Computed values

Rh2 cluster adsorbed on the clean (001) surface of monoclinic WO3, minimum-energy piled-up or vertical arrangement / r2SCAN+rVV10 (remark: an atom lies within the surface) / closest Rh···Rh contact within the cluster 2.44 Å / minimum distance to surface O atoms 1.95 Å / Bader charge transfer from the cluster to the support (positive when the cluster loses electrons) 0.95 e / Hirshfeld-partitioned net spin moment on the supported cluster 1.0 μ_B / cluster adhesion energy referenced to the unrelaxed gas-phase cluster in its supported shape (positive means bound) 3.91 eV